DFT results

PBEsol+D3(BJ) predicts that monoclinic Na6ZnGe2 (C2/m) has a density of states within about 0.2 eV of the Fermi energy of 0.094 states/eV per atom. PBEsol predicts that cubic PdTe2(0 0 1) (Pa-3) (film thickness 6.8 Å) has an ionization energy of 4.9 eV.